zinc-blende GaAs, Si–H complex (Si_{Ga}–Hᵢ), charge 0, atom: As with 1 Si at 2.39 Å and 3 Ga at 2.46 to 2.47 Å, 2.4 Å from the defect; PBEsol ΔSCF on r2SCAN geometries (remark: such values missed their lab check; one k-point can split like atoms by about 0.3 eV); As 3d core-level shift relative to the perfect crystal 0.13 eV